Calculations on single hydrogen atom at an oxygen vacancy site in amorphous In-Hf-Zn oxide, cation ratio In:Hf:Zn = 3:1:2 (n-type limit (E_F at the CBM), references ½O2 and ½H2) with DFT-r2SCAN (remark: a learned potential made the glass; not checked against measurements; some of its traps are shallow in r2SCAN, and may ionise in a larger cell; at some sites another trap is over 1 eV lower) yield a formation energy spread (1σ) over sites at charge -1 of 0.71 eV.
Calculations on interstitial oxygen in amorphous InGaZnO4 quenched at 3 K/ps (Fermi energy at E_C, chemical potential set by ½O2) with HSE06 (relaxed in HSE06) (remark: a learned potential made the glass; not checked against measurements, and a related check on crystals missed) yield a formation energy spread (1σ) over sites at charge -1 of 0.20 eV and a formation energy spread (1σ) over sites at charge -2 of 0.33 eV.
With DFT-r2SCAN, we obtain for chlorine interstitial (Cl_i) in amorphous Ga-Zn oxide with Ga:Zn = 1:2 (Fermi energy at E_C, chemical potential set by ½Cl2) (remark: a learned potential made the glass; not checked against measurements) a formation energy spread (1σ) over sites at charge -1 of 0.29 eV.
With DFT-HSE06, we obtain for single hydrogen atom at an oxygen vacancy site in amorphous Al-Sn-Zn oxide, cation ratio Al:Sn:Zn = 1:2:4 (n-type limit (E_F at the CBM), references ½O2 and ½H2) (remark: a learned potential made the glass; not checked against measurements; some of its traps are shallow in r2SCAN, and may ionise in a larger cell; at some sites another trap is over 1 eV lower) a formation energy spread (1σ) over sites at charge -1 of 0.61 eV.
Calculations on interstitial H in amorphous In-Si-Zn oxide (In:Si:Zn = 3:1:2) (Fermi level at the conduction band minimum, against ½H2) with DD-PBE0 (remark: a learned potential made the glass; not checked against measurements; some of its traps are shallow in r2SCAN, and may ionise in a larger cell) yield a formation energy spread (1σ) over sites at charge -1 of 0.45 eV.
With DFT-HSE06, we obtain for Cl on O's site in amorphous In-Zn oxide (In:Zn = 2:1) (Fermi level at the conduction band minimum, against ½Cl2 and ½O2) (remark: a learned potential made the glass; not checked against measurements; some sites trap no further electrons) a formation energy spread (1σ) over sites at charge +1 of 0.44 eV.
With HISS, we obtain for a single H trapped at an O vacancy in amorphous Sn–Zn–O with an Sn:Zn cation ratio of 1:2 (n-type limit (E_F at the CBM), references ½O2 and ½H2) (remark: a learned potential made the glass; not checked against measurements; some of its traps are shallow in r2SCAN, and may ionise in a larger cell) a formation energy spread (1σ) over sites at charge -1 of 0.64 eV.
With HSE06 (relaxed in HSE06), we obtain for oxygen vacancy in amorphous In–Sn–Zn–O (In:Sn:Zn = 3:1:2) (Fermi energy at E_C, chemical potential set by ½O2) (remark: a learned potential made the glass; not checked against measurements) a formation energy spread (1σ) over sites at charge +2 of 0.53 eV.